Computed values

* an O vacancy near the interface of amorphous HfO2 on amorphous In3GaZn2O8, 3.3 Å into the amorphous HfO2 from interface 1, at a site bonded to 4 Hf: TASK (remark: one site in one model; shallow levels aren't counted; a nearby site is lower; a lower state of another sort isn't counted; includes a wider rearrangement of the stack; a lower structure may be missing) equilibrium charge state over the entire bandgap of amorphous In3GaZn2O8 2 e
* 4H-SiC, Be substituting for C, C k-site, spin moment 0 μB at q = +2, 1 μB at q = +1, not the ground-state structure at q = +1 but a metastable one: HISS (remark: it has rearranged away from the named sites; one charge is never the lowest (negative U); from an extrapolated curve; such barriers missed their lab check, and real ones can be far lower) electron capture barrier Eb (classical, CCD, initial charge state q = +2) 1.31 eV